DFT results

ωB97M-V//ωB97X-D3(BJ) gives the gas-phase electron–CoOCl collision process yielding the CoO⁺ fragment ion, a neutral Cl atom and 2 free electrons (remark: not checked against measurements) a minimum energy thermochemically required for the reaction at 0 K of 12.65 eV. LAK on r²SCAN geometries gives an O atom (bonded to 2 Ga and 1 Zn; 2.48 Å from the defect) at an O vacancy (charge +2; the missing O was bonded to 3 Ga; nearest metals Ga at 2.0 Å, Ga at 2.1 Å, Ga at 2.2 Å, Zn at 2.7 Å and Zn at 3.1 Å) in amorphous In-Ga-Zn oxide (In:Ga:Zn = 1:2:1) (remark: such values missed their lab check; a learned potential made the glass) a ¹⁷O quadrupole coupling constant (C_Q) of 4.66 MHz. DFT (r2SCAN) predicts that an O atom (bonded to 2 Ga and 2 Zn at 1.89 to 2.15 Å) in amorphous In-Ga-Zn oxide (In:Ga:Zn = 1:3:6) (defect-free, quenched sample 1) (remark: such values missed their lab check; a learned potential made the glass) has a ¹⁷O quadrupole coupling constant (C_Q) of -2.02 MHz and an EFG asymmetry parameter η of 0.79. rev-vdW-DF2 predicts that adsorbed Mo(HBr)(NH) on β-phase Mo<sub>2</sub>N(001) with a mixed Mo–N termination has a total net Bader charge summed over the adsorbate atoms of -0.34 e, an adsorption-induced work function change at a coverage of one adsorbate per 1.08 nm² of -0.65 eV and a highest harmonic vibrational frequency of the adsorbate of 3379 1/cm. r²SCAN with semicore states predicts that an O atom (bonded to 1 Ga and 2 Zn at 1.82 to 1.99 Å) in amorphous InGaZnO4 of low density (5.24 g/cm³) (defect-free, quenched sample 5) (remark: such values missed their lab check; a learned potential made the glass) has a ¹⁷O quadrupole coupling constant (C_Q) of 4.59 MHz. ωB97M-V//ωB97X-D3(BJ) predicts that the gas-phase dissociative ionization e⁻ + RhMeF2 → RhF2⁺ + CH3 + 2 e⁻ (remark: not checked against measurements) has a minimum energy thermochemically required for the reaction at 0 K of 12.51 eV. B2GP-PLYP-D3(BJ)//ωB97X-D3(BJ) gives the gas-phase dissociative ionization e⁻ + InCl3(OMe2) → InCl2(OMe2)⁺ + Cl + 2 e⁻ (remark: not checked against measurements) a minimum energy thermochemically required for the reaction at 0 K of 10.83 eV. hybrid DFT (HSE06) gives the titanium-hydrogen pair (Ti<sub>Hf</sub>–H<sub>i</sub>) in monoclinic HfO<sub>2</sub> (lowest-energy configuration for each charge state) (remark: the pair may not be bound; the supercell may bias an open shell's anisotropy; not checked against measurements) an ε(0/-2) − E<sub>VBM</sub> at ΔV/V = -1.5% (hydrostatic) of 4.443 eV, an ε(0/-2) − E<sub>VBM</sub> at ΔV/V = +1.5% (hydrostatic) of 4.361 eV, a thermodynamic transition level ε(0/-2) relative to the valence band maximum under +2% biaxial strain in the (001) plane of 4.319 eV, a Fermi level above E<sub>V</sub> at which the stable charge state changes between 0 and -2, at -1% strain under uniaxial stress along [100] of 4.439 eV and a Fermi level above E<sub>V</sub> at which the stable charge state changes between 0 and -2, at +1% strain under uniaxial stress along [100] of 4.347 eV. DFT (r2SCAN) gives an In atom (bonded to 5 O; to 6 O without the defect; 2.22 Å from the defect) at an O vacancy (charge +2; the missing O was bonded to 2 In and 1 Zn; nearest metals In at 1.9 Å, Zn at 2.0 Å, In at 2.2 Å, In at 3.0 Å and In at 3.2 Å) in In-Zn-O in the amorphous phase (In:Zn at. ratio 5:1) (remark: not checked against measurements; a learned potential made the glass; the structure isn't a minimum in HSE06; without the cell's charged background, about 0.2 eV higher per unit of positive charge; with the core hole its sign may differ) an In 1s XPS binding energy shift (initial-state approximation) referenced to the mean of all In sites in the defect-free film of 0.31 eV and an initial-state ΔBE(In 1s) vs. the same atom without the defect of 0.20 eV. RPA+rSE@PBEsol//r²SCAN+rVV10 predicts that SiCl<sub>4</sub> adsorbed on Si(100)-(2×1) with one OH and one H per dimer, all OH on the same side of the row (undissociated, 0.85 molecules/nm²) (remark: not checked against measurements) has an electronic adsorption energy ΔE<sub>ads</sub>, exothermic negative of -0.37 eV. DFT (LDA) gives zinc blende GaN with Yb on 16.7% of the cation sites (stress-free, one quasi-random Ga40Yb8N48 cell) (remark: not checked against measurements) an a of 4.559 Å. r²SCAN+rVV10 predicts that a free-standing (-111) film of 6 cation layers cut from monoclinic (P21/c) HfO2 (bare, doped with 1 Be for Hf and 1 O vacancy per 44 Å² cell, dopants in the middle layers) (remark: not checked against measurements) has an average effective coordination number (ECN) of beryllium atoms of 3.0, an average bond length around beryllium of 1.564 Å, a mean net atomic charge of Be from Bader analysis of 1.73 e, a minimum Be–oxygen vacancy separation of 2.66 Å and an average change in bond vectors far from the dopants of 0.02 Å. RPBE//rev-vdW-DF2 predicts that the surface reaction Al(CH<sub>3</sub>CH(CH<sub>2</sub>)CH<sub>3</sub>)3Br(ads) → Al(CH<sub>3</sub>CH(CH<sub>2</sub>)CH<sub>3</sub>)3(ads) + Br(ads) on Al<sub>3</sub>Sc(111) with mixed Al/Sc termination (remark: this method puts whole depositions too far uphill) has a reaction energy relative to isolated adsorbed species, without coadsorbate interactions of -0.37 eV. transition-state theory on r²SCAN+rVV10 predicts that the reaction Hhfac → hfac* + H* (by O-H scission; Hhfac = hexafluoroacetylacetone (enol)) on amorphous Al<sub>2</sub>O<sub>3</sub> with 7.2 OH/nm² (in-plane cell area 1.11 nm², pressure of the gas 10 Pa) (remark: this method missed its lab check on sticking probabilities; no saddle was found; one patch of a glass that a learned potential made; the path is probably at a poor site; the product can fall back, so it assumes a further step that takes 1 s; the slab has a lower form; with estimated vibrations) has a log10(net TOF / s⁻¹) at 150 °C, without competing reactions of -5.2, a log10(net TOF / s⁻¹) at 250 °C, without competing reactions of -6.3, a log10(net TOF / s⁻¹) at 350 °C, without competing reactions of -7.7 and a log10(net TOF / s⁻¹) at 450 °C, without competing reactions of -8.8. ωB97M-V/C-PCM//B3LYP-D4 with no outer waters predicts that [CoF(H<sub>2</sub>O)<sub>5</sub>]²⁺ + F⁻ = [CoF<sub>2</sub>(H<sub>2</sub>O)<sub>4</sub>]⁺ + H<sub>2</sub>O in aqueous solution (remark: the same calculation in ωB97M-V/SMD missed its lab check) has a log10 of the stability constant at 25 °C of 24.0. DFT (r2SCAN) gives cubic InZrPt<sub>2</sub> [Fm-3m] (r2SCAN-optimized geometry) (remark: the lattice has imaginary phonons at 295 K in one or more functionals) a specific Sharvin conductance, (001) plane of 0.686 ×10¹⁵ S/m², a specific Sharvin conductance, (110) plane of 0.748 ×10¹⁵ S/m² and a specific Sharvin conductance, (111) plane of 0.804 ×10¹⁵ S/m².